First-principles data

Compound & Symmetry & Functional & Remark & Result \\
\hline
barium silver bromide BaAg2Br8 & No. 97 & r²SCAN & doubtful: it relaxed to a cell whose proportions differ from the given one's by over 8% & hole conductivity effective mass (directional harmonic mean) 2.881 m0; polycrystalline shear modulus in the Voigt-Reuss-Hill approximation 3.45 GPa; VRH Young's modulus 9.64 GPa; C11 23.78 GPa; C12 12.86 GPa \\
lanthanum indium silver sulfide La4InAgS8 & No. 216 & HSE06 & doubtful & hole conductivity effective mass (directional harmonic mean) 0.829 m0 \\
HgZn4Se4Te & Imm2 & GGA-PBEsol & doubtful: the gap is so narrow that the bands may be inverted & hole conductivity effective mass (directional harmonic mean) 0.479 m0 \\
sodium thorium tin sulfide Na2ThSnS4 & No. 10 & MGGAC & - & hole conductivity effective mass (directional harmonic mean) 0.767 m0 \\
gold bismuth tungsten oxide AuBiW2O8 & No. 2 & vdW-DF-C09 & doubtful & hole conductivity effective mass (directional harmonic mean) 2.317 m0 \\
Bi3SbS4Te2 & No. 8 & HSE06+D3(BJ) & - & hole conductivity effective mass (directional harmonic mean) 0.330 m0; highest Γ-point phonon frequency of the simulation cell 261.4 cm-1 \\
cesium aluminum fluoride Cs2AlF5 & No. 123 & r²SCAN & - & hole conductivity effective mass (directional harmonic mean) 4.334 m0 \\
Li2AcBS4 & No. 121 & r2SCAN+D3(BJ)-ATM & - & hole conductivity effective mass (directional harmonic mean) 0.780 m0 \\
rubidium sodium selenide RbNaSe & No. 129 & TASK & - & hole conductivity effective mass (directional harmonic mean) 1.516 m0 \\
BaTeF6 & No. 12 & r²SCAN & doubtful & hole conductivity effective mass (directional harmonic mean) 1.093 m0 \\
BeZnGe2As4 & No. 82 & vdW-DF3-opt2 & - & hole conductivity effective mass (directional harmonic mean) 0.100 m0 \\
SnWMoS6 & Cm & rVV10 & doubtful: the gap is so narrow that the bands may be inverted & hole conductivity effective mass (directional harmonic mean) 0.698 m0 \\